In the lab, PbSe (cubic, Fm-3m) shows a band gap of 0.28 eV. HSE06 hybrid DFT gives PbSe (lead monoselenide) (R-3, rhombohedral) a theoretical bandgap of 1.64 eV.

HSE06 hybrid DFT gives RbPdSb (rubidium palladium antimonide) (Cmcm, orthorhombic) a theoretical bandgap of 0.43 eV.